First-principles data

Q: What does LDA give for H2AsPZrO6 (P3m1)?
A: The calculated energy gap is 4.34 eV.